Calculated properties

Task: estimate the LAK on r2SCAN geometries result for an H atom (neighbours Ga at 1.66 Å (which has 3 O), Zn at 1.83 Å (3 O); nearest O at 2.65 and 2.75 Å) at an O vacancy holding one H (charge 0; as H on metal; the missing O was bonded to 1 In, 1 Ga and 1 Zn; nearest metals Ga at 1.7 Å, Zn at 2.2 Å, In at 2.6 Å, Zn at 3.1 Å and Zn at 3.5 Å) in amorphous InGaZnO4 of low density (5.53 g/cm³) (remark: not checked against measurements; a learned potential made the glass; this form is never the stable one in HSE06).
Answer: A_iso(¹H) 25.3 MHz, principal hyperfine parameter Aii of ¹H (smallest in magnitude) 22.7 MHz, A_mid(¹H) (hyperfine principal value of intermediate magnitude) 23.1 MHz and A_max(¹H) (hyperfine principal value of largest magnitude) 30.0 MHz

Q: What does r2SCAN meta-GGA give for the 48 In atoms in amorphous In-Ga oxide (In:Ga = 2:1) (defect-free, quenched sample 3) (remark: such values missed their lab check, which had only other elements; a learned potential made the glass)?
A: The mean absolute ¹¹⁵In quadrupolar coupling constant C_Q over all sites is 190 MHz, the ¹¹⁵In QCC C_Q (mean magnitude over the 17 atoms with an oxygen coordination number of 5) is 226 MHz and the ¹¹⁵In QCC C_Q (mean magnitude over the 30 atoms with an oxygen coordination number of 6) is 171 MHz.

Task: estimate the r2SCAN+rVV10 result for Ca/Zr co-doped SrTiO3 perovskite (6 Ca replacing Sr and 6 Zr replacing Ti per 8 f.u.) (one special quasirandom structure, stress-free, space group P1, pseudo-cubic axes ordered a ≤ b ≤ c) (remark: this method missed its lab check; the perovskite cell's tilts and polarity may come from its cation order; the cell is polar, so this may be a frozen ferroelectric's response; omits the quantum motion that keeps real SrTiO3 non-polar).
Answer: a-axis soft-mode frequency 73 1/cm, polar soft-mode frequency ωSM along b 195 1/cm, soft-mode frequency along the c axis 188 1/cm, fractional soft-mode contribution to ε_ion along a 0.25, proportion of the ionic dielectric response along b arising from the soft phonon 0.13 and fractional soft-mode contribution to ε_ion along c 0.09

Task: estimate the r2SCAN+rVV10//rev-vdW-DF2 result for bond scission in CH3CH(CH3)NCHCHNC(CH2)CH3* to give CH3CH(CH3)NCH* and CH3C(CH2)NCH* on NiSi(010) with a mixed Ni–Si termination (axis convention b < a < c) (remark: not checked against measurements).
Answer: energy of reaction with all species adsorbed separately -0.23 eV